Calculated properties

| formula | space group | method | remark | result |
|---|---|---|---|---|
| W2AuAl5 | P4/mmm | EAM (force field) | - | G_VRH 25.93 GPa; Young's modulus (Voigt–Reuss–Hill average) 72.19 GPa; c11 147.8 GPa; c12 123.3 GPa; c13 95.47 GPa; c33 112.5 GPa |
| Ga4Te2SeS | #156 | SevenNet-l3i5+D3(BJ) (machine-learned potential) | - | G_VRH 10.01 GPa; Young's modulus (Voigt–Reuss–Hill average) 26.63 GPa; c11 55.69 GPa; c12 27.88 GPa; c13 13.87 GPa; c33 30.47 GPa |
| SnIrSr2O6 | #123 | SevenNet-0 (machine-learned potential) | - | G_VRH 64.45 GPa; Young's modulus (Voigt–Reuss–Hill average) 168.4 GPa; c11 252.6 GPa; c12 94.75 GPa; c13 84.56 GPa; c33 272.2 GPa |
| InTlN2 | #8 | PET-OMAD-S (machine-learned potential) | - | G_VRH 42.76 GPa; Young's modulus (Voigt–Reuss–Hill average) 114.2 GPa; polycrystalline Poisson's ratio ν (Hill average) 0.335; polycrystalline longitudinal sound velocity 4.431 km s⁻¹; isotropic aggregate VS 2.208 km s⁻¹; Debye temperature from elastic constants 290.1 K |
| AgW | #65 | EAM (force field) | doubtful: the cell is unstable against strain in DFT | G_VRH 64.29 GPa; Young's modulus (Voigt–Reuss–Hill average) 174.8 GPa |
| CsCl-type ScAg | - | PET-OMat-S (machine-learned potential) | - | G_VRH 23.00 GPa; Young's modulus (Voigt–Reuss–Hill average) 62.74 GPa; c11 89.70 GPa; c12 70.57 GPa; c44 40.80 GPa; polycrystalline Poisson's ratio ν (Hill average) 0.364 |
| ordered Na0.75Li0.25I | #166 | PET-MAD-S 1.6 (machine-learned potential) | - | G_VRH 11.34 GPa; Young's modulus (Voigt–Reuss–Hill average) 28.45 GPa; c11 32.90 GPa; c12 12.27 GPa; c13 12.39 GPa; c33 33.49 GPa |
| In2CdSe2Te2 | #39 | MACE-MPA-0 (machine-learned potential) | - | G_VRH 12.77 GPa; Young's modulus (Voigt–Reuss–Hill average) 32.72 GPa; frequency of the highest optical mode at Γ in the computed cell 192.8 1/cm; relative energy E_rel (reference: C2 ordering) 9.309 meV atom⁻¹; polycrystalline Poisson's ratio ν (Hill average) 0.281; polycrystalline longitudinal sound velocity 2.820 km s⁻¹ |